DFT results

* HfO2 (space group Pca21), B on O's site, on the 4a site with 3 Hf + 1 O neighbours at a mean 2.21 Å: HSE (remark: the host's gap may be too narrow) (-3/-1) defect level above the top of the valence band 4.66 eV, (-3/-1) defect level below the bottom of the conduction band 1.41 eV
* CaGe (space group Cmcm), r2SCAN-optimized geometry with lattice parameters c < a < b: LAK + Boltzmann transport with a constant mean free path (remark: not checked against measurements) Δρ⊥/ρ0 (orbital, averaged over three axes, Bλ = 100 T·nm) 0.68 %, Δρ⊥/ρ0 (orbital, averaged over three axes, Bλ = 1000 T·nm) 36 %, longitudinal orbital magnetoresistance Δρ/ρ at Bℓ = 100 T nm, averaged over three axes 0.21 %, longitudinal orbital magnetoresistance Δρ/ρ at Bℓ = 1000 T nm, averaged over three axes 6.2 %